DFT results

Within DFT-r2SCAN, Sn<sub>3</sub>Pt<sub>2</sub> [P6<sub>3</sub>/mmc] is found to have a shear modulus of 35 GPa and a Young's modulus of 96 GPa.